Computed values

When a vanadium interstitial in RhSi (space group Pnma) is calculated with r2SCAN meta-GGA, the net Bader charge of vanadium is 0.92 e, the atomic magnetic moment of vanadium is 0.98 μ_B, the Ω_rel is 19.7 Å3, the d_min(V-Si) is 2.27 Å and the d_min(V-Rh) is 2.42 Å.
We ran r2SCAN meta-GGA on V on Ti's site in amorphous Ti35Al15N50 (mean over sites) (remark: a learned potential made the glass) and found that its QB(V) is 1.52 e, its volume assigned to vanadium by Bader partitioning of the charge density is 9.6 Å3, its on-site magnetic moment of V is 1.20 μ_B and its d_min(V–X), X = any neighbouring atom is 1.94 Å.
When V migration by the interstitial mechanism in TiTaN2 (space group I41/amd) (an ordered alloy) is calculated with r2SCAN meta-GGA, the Bader charge on V at the saddle point is 0.95 e, the V magnetic moment at the saddle point is 0.7 μ_B, the relaxation volume at the saddle point is 20.0 Å3, the closest V-N contact in the saddle-point configuration is 1.91 Å and the closest V-Ti contact in the saddle-point configuration is 2.18 Å.